DFT results

Compound  Space group  Theory  Result
Br₄Cl₂ThTl₂  C2/m  r²SCAN+rVV10  principal component of the electric field gradient at the thallium site -4.48 ×10²¹ V/m²; thallium electric field gradient (EFG) asymmetry parameter 0.09; principal component of the electric field gradient at the thorium site -16.7 ×10²¹ V/m²; thorium electric field gradient (EFG) asymmetry parameter 0.67; absolute value of eQV_zz/h at the thorium nucleus 1259 MHz; highest Th NQR frequency 352 MHz
K₂LaNpO₆  Fm-3m  r2SCAN meta-GGA  principal component of the electric field gradient at the potassium site 0.00 ×10²¹ V/m²; principal component of the electric field gradient at the lanthanum site 0.00 ×10²¹ V/m²; principal component of the electric field gradient at the neptunium site 0.00 ×10²¹ V/m²; principal component of the electric field gradient at the oxygen site 2.79 ×10²¹ V/m²; oxygen electric field gradient (EFG) asymmetry parameter 0.00; absolute value of eQV_zz/h at the oxygen nucleus 1.72 MHz
manganese dioxide (MnO₂)  R-3m  r²SCAN+U+rVV10  principal component of the electric field gradient at the manganese site 2.02 ×10²¹ V/m²; manganese electric field gradient (EFG) asymmetry parameter 0.00; absolute value of eQV_zz/h at the manganese nucleus 16.1 MHz; highest Mn NQR frequency 4.84 MHz; principal component of the electric field gradient at the oxygen site -3.50 ×10²¹ V/m²; oxygen electric field gradient (EFG) asymmetry parameter 0.00
AcAlMoO₆  P312  r2SCAN meta-GGA  principal component of the electric field gradient at the aluminum site -0.47 ×10²¹ V/m²; aluminum electric field gradient (EFG) asymmetry parameter 0.00; absolute value of eQV_zz/h at the aluminum nucleus 1.66 MHz; highest Al NQR frequency 0.498 MHz; principal component of the electric field gradient at the actinium site -15.4 ×10²¹ V/m²; actinium electric field gradient (EFG) asymmetry parameter 0.00
CoTe₄V  P2/m  r²SCAN+rVV10  principal component of the electric field gradient at the cobalt site 2.41 ×10²¹ V/m²; cobalt electric field gradient (EFG) asymmetry parameter 0.53; absolute value of eQV_zz/h at the cobalt nucleus 24.5 MHz; highest Co NQR frequency 5.10 MHz; principal component of the electric field gradient at the vanadium site 4.07 ×10²¹ V/m²; vanadium electric field gradient (EFG) asymmetry parameter 0.72
BiInO₄  P2/c  r2SCAN meta-GGA  principal component of the electric field gradient at the bismuth site -13.7 ×10²¹ V/m²; bismuth electric field gradient (EFG) asymmetry parameter 0.59; absolute value of eQV_zz/h at the bismuth nucleus 140 MHz; highest Bi NQR frequency 22.6 MHz; principal component of the electric field gradient at the indium site 4.37 ×10²¹ V/m²; indium electric field gradient (EFG) asymmetry parameter 0.58
Al₃MgSc₁₂  P4/mmm  r2SCAN meta-GGA  principal component of the electric field gradient at the magnesium site -0.34 ×10²¹ V/m²; magnesium electric field gradient (EFG) asymmetry parameter 0.00; absolute value of eQV_zz/h at the magnesium nucleus 1.62 MHz; highest Mg NQR frequency 0.486 MHz
S₂Sc₂Y  R-3m  r2SCAN meta-GGA  principal component of the electric field gradient at the sulfur site 0.76 ×10²¹ V/m²; sulfur electric field gradient (EFG) asymmetry parameter 0.00; absolute value of eQV_zz/h at the sulfur nucleus 1.28 MHz; highest S NQR frequency 0.638 MHz
PtInGe  C2/m  r2SCAN meta-GGA  principal component of the electric field gradient at the indium site 13.4 ×10²¹ V/m²; indium electric field gradient (EFG) asymmetry parameter 0.98; absolute value of eQV_zz/h at the indium nucleus 251 MHz; highest In NQR frequency 38.3 MHz; principal component of the electric field gradient at the germanium site -5.17 ×10²¹ V/m²; germanium electric field gradient (EFG) asymmetry parameter 0.13
manganese(III) arsenate (MnAsO₄)  Pnma  r²SCAN+U  principal component of the electric field gradient at the manganese site 2.47 ×10²¹ V/m²; manganese electric field gradient (EFG) asymmetry parameter 0.74; absolute value of eQV_zz/h at the manganese nucleus 19.7 MHz; highest Mn NQR frequency 5.44 MHz; principal component of the electric field gradient at the arsenic site -1.96 ×10²¹ V/m²; arsenic electric field gradient (EFG) asymmetry parameter 0.38
thallium selenoiodide (Tl₆SeI₄)  P4/mnc  r²SCAN+rVV10  principal component of the electric field gradient at the selenium site 3.62 ×10²¹ V/m²; selenium electric field gradient (EFG) asymmetry parameter 0.00; principal component of the electric field gradient at the iodine site 4.39 ×10²¹ V/m²; iodine electric field gradient (EFG) asymmetry parameter 0.72; absolute value of eQV_zz/h at the iodine nucleus 73.0 MHz; highest I NQR frequency 20.2 MHz
Y2NiP  Amm2  r2SCAN meta-GGA  principal component of the electric field gradient at the nickel site 3.80 ×10²¹ V/m²; nickel electric field gradient (EFG) asymmetry parameter 0.15; absolute value of eQV_zz/h at the nickel nucleus 14.9 MHz; highest Ni NQR frequency 7.47 MHz; principal component of the electric field gradient at the phosphorus site -2.29 ×10²¹ V/m²; phosphorus electric field gradient (EFG) asymmetry parameter 0.14
MnAlCr2Se6  R3  r2SCAN meta-GGA  principal component of the electric field gradient at the manganese site 0.00 ×10²¹ V/m²; principal component of the electric field gradient at the aluminum site 0.47 ×10²¹ V/m²; aluminum electric field gradient (EFG) asymmetry parameter 0.00; absolute value of eQV_zz/h at the aluminum nucleus 1.66 MHz; highest Al NQR frequency 0.499 MHz
B₂InY₂  Cmmm  r2SCAN meta-GGA  principal component of the electric field gradient at the yttrium site 5.19 ×10²¹ V/m²; yttrium electric field gradient (EFG) asymmetry parameter 0.16; principal component of the electric field gradient at the indium site -9.29 ×10²¹ V/m²; indium electric field gradient (EFG) asymmetry parameter 0.07; absolute value of eQV_zz/h at the indium nucleus 173 MHz; highest In NQR frequency 28.9 MHz
NaLi2PuCl8  P-1  r²SCAN+U  principal component of the electric field gradient at the sodium site -1.53 ×10²¹ V/m²; sodium electric field gradient (EFG) asymmetry parameter 0.23; absolute value of eQV_zz/h at the sodium nucleus 3.84 MHz; highest Na NQR frequency 1.93 MHz; principal component of the electric field gradient at the lithium site 0.125 ×10²¹ V/m²; lithium electric field gradient (EFG) asymmetry parameter 0.89
CuGa₂PdSr  I-4m2  r2SCAN meta-GGA  principal component of the electric field gradient at the strontium site -2.58 ×10²¹ V/m²; strontium electric field gradient (EFG) asymmetry parameter 0.00; absolute value of eQV_zz/h at the strontium nucleus 19.0 MHz; highest Sr NQR frequency 3.17 MHz; principal component of the electric field gradient at the palladium site 7.19 ×10²¹ V/m²; palladium electric field gradient (EFG) asymmetry parameter 0.00
B₂Na₂O₇U  C2/c  r2SCAN meta-GGA  principal component of the electric field gradient at the sodium site -0.62 ×10²¹ V/m²; sodium electric field gradient (EFG) asymmetry parameter 0.50; absolute value of eQV_zz/h at the sodium nucleus 1.57 MHz; highest Na NQR frequency 0.815 MHz; principal component of the electric field gradient at the uranium site 82.6 ×10²¹ V/m²; uranium electric field gradient (EFG) asymmetry parameter 0.40
RbAg2VCl8  P-1  r²SCAN+rVV10  principal component of the electric field gradient at the vanadium site 5.33 ×10²¹ V/m²; vanadium electric field gradient (EFG) asymmetry parameter 0.54; absolute value of eQV_zz/h at the vanadium nucleus 6.71 MHz; highest V NQR frequency 1.39 MHz
Bi₂Pd₃Sr₂  C2/m  r²SCAN+rVV10  principal component of the electric field gradient at the strontium site 3.71 ×10²¹ V/m²; strontium electric field gradient (EFG) asymmetry parameter 0.37; absolute value of eQV_zz/h at the strontium nucleus 27.4 MHz; highest Sr NQR frequency 4.51 MHz; principal component of the electric field gradient at the bismuth site -43.5 ×10²¹ V/m²; bismuth electric field gradient (EFG) asymmetry parameter 0.61
InSbTe2  P21/m  r²SCAN+rVV10  principal component of the electric field gradient at the indium site 4.33 ×10²¹ V/m²; indium electric field gradient (EFG) asymmetry parameter 0.04; absolute value of eQV_zz/h at the indium nucleus 80.8 MHz; highest In NQR frequency 13.5 MHz; principal component of the electric field gradient at the antimony site 8.30 ×10²¹ V/m²; antimony electric field gradient (EFG) asymmetry parameter 0.06
RbHgBrF2  P21/m  r²SCAN+rVV10  principal component of the electric field gradient at the rubidium site 4.13 ×10²¹ V/m²; rubidium electric field gradient (EFG) asymmetry parameter 0.26; absolute value of eQV_zz/h at the rubidium nucleus 13.3 MHz; highest Rb NQR frequency 6.74 MHz; principal component of the electric field gradient at the bromine site 39.2 ×10²¹ V/m²; bromine electric field gradient (EFG) asymmetry parameter 0.02
CNa₂O₇SSn  P2₁/m  r2SCAN meta-GGA  principal component of the electric field gradient at the sodium site 0.77 ×10²¹ V/m²; sodium electric field gradient (EFG) asymmetry parameter 0.84; absolute value of eQV_zz/h at the sodium nucleus 1.93 MHz; highest Na NQR frequency 1.07 MHz; principal component of the electric field gradient at the tin site -22.5 ×10²¹ V/m²; tin electric field gradient (EFG) asymmetry parameter 0.25
KSe₃SiTl  C2/m  r²SCAN+rVV10  principal component of the electric field gradient at the silicon site -2.23 ×10²¹ V/m²; silicon electric field gradient (EFG) asymmetry parameter 0.89
F₆FrI  R-3  r2SCAN meta-GGA  principal component of the electric field gradient at the fluorine site 13.2 ×10²¹ V/m²; fluorine electric field gradient (EFG) asymmetry parameter 0.06